Calculated properties

Calculations on a freestanding Hf0.5Zr0.5O2 membrane with (-111) faces and 3 cation layers, derived from the monoclinic P21/c polymorph (interleaved Hf and Zr planes, each face modified by 4 replacement(s) of one O with 2 F per 44 Å² cell) with r2SCAN on r2SCAN+rVV10 geometries (remark: not checked against measurements) yield an abs. face-to-face vacuum-level offset of 0.04 eV.
Calculations on a freestanding (110) film of cubic-phase CeO2 (fluorite, space group Fm-3m) with a thickness of 8 cation layers (HCl adsorbed on both faces, 2 per 42 Å² on each) with PBEsol on r2SCAN+rVV10 geometries (remark: not checked against measurements; sensitive to the arrangement of H) yield an abs. face-to-face vacuum-level offset of 0.19 eV.